Computed values

[SG4] Cu2Sn (P4/nmm, tetragonal), In at the Sn position (In(Sn)), 1/8 substitution: electronic density of states near the Fermi level (within about 0.4 eV) = 0.321 states/eV per atom
[r2SCAN-L] Pt2PdAl (Fmmm), Sn substituting for Al, 1 in 8: electronic density of states near the Fermi level (within about 0.4 eV) = 0.548 states/eV per atom